Calculated properties

C$_{14}$H$_{8}$CuP$_{6}$O$_{2}$ (P$\bar{1}$), at p = 3 GPa
functional: BEEF-vdW
electronic density of states near the Fermi level (within about 0.4 eV): 0.102 states/eV per atom

Pt$_{2}$Al (Pmma), (100) in-plane biaxial strain of -2%
functional: r2SCAN meta-GGA
electronic density of states near the Fermi level (within about 0.4 eV): 0.232 states/eV per atom
E$_{strained}$ − E$_{unstrained}$: 14.73 meV atom⁻¹
average in-plane stress (tensile positive): -8.144 GPa

RuRhNi2Cu8 (I4/mmm)
functional: HSE06 hybrid DFT
electronic density of states near the Fermi level (within about 0.4 eV): 0.363 states/eV per atom
maximum site-projected spin moment: 1.999 μB

Fe14AlSi (Cmmm)
functional: GAM
electronic density of states near the Fermi level (within about 0.4 eV): 0.706 states/eV per atom
DOS spin polarization near E$_{F}$: -43.72 %
maximum site-projected spin moment: 2.594 μB

PuSi$_{2}$ (Cmmm)
functional: HSE06 hybrid DFT
remark: doubtful: the cell isn't fully relaxed
electronic density of states near the Fermi level (within about 0.4 eV): 0.434 states/eV per atom
maximum site-projected spin moment: 4.923 μB

Ti5W3CN3 (Imm2), at 4 GPa
functional: r2SCAN meta-GGA
electronic density of states near the Fermi level (within about 0.4 eV): 0.574 states/eV per atom

TaMo$_{3}$Se$_{8}$ (Imm2)
functional: mTASK
electronic density of states near the Fermi level (within about 0.4 eV): 0.269 states/eV per atom

ScTi$_{3}$Bi$_{2}$P$_{2}$ (P3m1), P3m1 ordered phase, 26% dissimilar pairs
functional: HSE06 hybrid DFT
remark: doubtful: a label or description may not fit the structure that was computed
electronic density of states near the Fermi level (within about 0.4 eV): 0.463 states/eV per atom